Ta5WCo6 (space group Immm) (on the lattice of Ta5WMo6) was studied in GGA-PBEsol, where its net moment equals 0.91 μB per atom.